In4PAsSb2 (Aem2, No. 39), at 2 GPa by GAM => volume 32 A^3/atom